Simulation summary

When Au3GeBi (space group Imma) is calculated with r²SCAN, the states at the Fermi level per eV per atom of its element (Au 5d) is 0.091, the states at the Fermi level per eV per atom of its element (Ge 4s) is 0.080, the states at the Fermi level per eV per atom of its element (Ge 4p) is 0.44, the states at the Fermi level per eV per atom of its element (Bi 6s) is 0.015 and the states at the Fermi level per eV per atom of its element (Bi 6p) is 0.35. When TiNi3 (space group P63/mmc) is calculated with r²SCAN, the states at the Fermi level per eV per atom of its element (Ti 3d) is 0.16 and the states at the Fermi level per eV per atom of its element (Ni 3d) is 0.23. We ran r²SCAN on YbAgSb (space group Pnma) and found that its states at the Fermi level per eV per atom of its element (Yb 5d) is 0.087, its states at the Fermi level per eV per atom of its element (Yb 4f) is 0.75, its states at the Fermi level per eV per atom of its element (Ag 4d) is 0.009, its states at the Fermi level per eV per atom of its element (Sb 5s) is 0.003 and its states at the Fermi level per eV per atom of its element (Sb 5p) is 0.046. We ran r²SCAN on SrNb5Se8 (space group C2/m) and found that its states at the Fermi level per eV per atom of its element (Sr 4d) is 0.043, its states at the Fermi level per eV per atom of its element (Nb 4d) is 0.54 and its states at the Fermi level per eV per atom of its element (Se 4p) is 0.081. We ran r²SCAN on Ag3RuF8 (space group C222) and found that its states at the Fermi level per eV per atom of its element (Ag 4d) is 0.20, its states at the Fermi level per eV per atom of its element (Ru 4d) is 0.52 and its states at the Fermi level per eV per atom of its element (F 2p) is 0.059. When LaAg5Ga2 (space group Immm) is calculated with r²SCAN, the states at the Fermi level per eV per atom of its element (La 5d) is 0.81, the states at the Fermi level per eV per atom of its element (La 4f) is 0.10, the states at the Fermi level per eV per atom of its element (Ag 4d) is 0.059, the states at the Fermi level per eV per atom of its element (Ga 4s) is 0.050 and the states at the Fermi level per eV per atom of its element (Ga 4p) is 0.61. When NiGe2 (space group C2/m) is calculated with r²SCAN, the states at the Fermi level per eV per atom of its element (Ni 3d) is 0.37, the states at the Fermi level per eV per atom of its element (Ge 4s) is 0.078 and the states at the Fermi level per eV per atom of its element (Ge 4p) is 0.18. We ran r²SCAN+rVV10 on BaPd2Sb2 (space group I4/mmm) and found that its states at the Fermi level per eV per atom of its element (Ba 5d) is 0.37, its states at the Fermi level per eV per atom of its element (Pd 4d) is 0.28, its states at the Fermi level per eV per atom of its element (Sb 5s) is 0.041 and its states at the Fermi level per eV per atom of its element (Sb 5p) is 0.40.